Simulation summary

HfZrCN in R3m, rhombohedral, neutral interstitial H, 28-atom cell
functional: GGA-PBEsol
average DOS within approximately ±0.4 eV of the Fermi level: 0.231 states/eV per atom

Si4Ge3C in P-43m, cubic, neutral C-on-Si antisite, 64-atom cell
functional: optB88-vdW
average DOS within approximately ±0.4 eV of the Fermi level: 0.094 states/eV per atom

tungsten digermanide in I4/mmm, tetragonal
functional: GGA-PBE
average DOS within approximately ±0.4 eV of the Fermi level: 0.286 states/eV per atom

HfZr2Ti3N6 in P1, triclinic, neutral Ti vacancy (site 1 of 3), 36-atom cell
functional: r²SCAN
average DOS within approximately ±0.4 eV of the Fermi level: 0.330 states/eV per atom

CoZn3O4 in Pm, Al substituting for Zn (site 3 of 3), 1 in 12
functional: GGA-PBEsol
remark: doubtful
average DOS within approximately ±0.4 eV of the Fermi level: 0.164 states/eV per atom

La2Pt3AuSi4 in C2, monoclinic, neutral La vacancy (next to 2 Au, 8 Pt and 8 Si), 30-atom cell
functional: GGA-PBEsol
average DOS within approximately ±0.4 eV of the Fermi level: 0.417 states/eV per atom

NbW3S4Se4 in P3m1, trigonal
functional: GGA-PBEsol
average DOS within approximately ±0.4 eV of the Fermi level: 0.212 states/eV per atom

TaWS2Se2 in P3m1, trigonal, Cl replacing S (next to 3 Ta), 1 in 8
functional: LDA
average DOS within approximately ±0.4 eV of the Fermi level: 0.257 states/eV per atom

cubic trivanadium silicide, neutral Si-on-vanadium antisite, 32-atom cell
functional: r²SCAN+rVV10
average DOS within approximately ±0.4 eV of the Fermi level: 0.977 states/eV per atom

Mo3Re in P4/mmm, tetragonal, Ta replacing Mo (next to 8 Mo), 8.33% Ta
functional: GGA-PBEsol
average DOS within approximately ±0.4 eV of the Fermi level: 0.774 states/eV per atom

Pd2GeSi in Pmn21, orthorhombic, under -3% of biaxial strain in the (010) plane (on the ordered crystal's own axes)
functional: GGA-PBE
average DOS within approximately ±0.4 eV of the Fermi level: 0.255 states/eV per atom

PdNi3GeSi in P21/m, monoclinic
functional: GGA-PBE
average DOS within approximately ±0.4 eV of the Fermi level: 0.502 states/eV per atom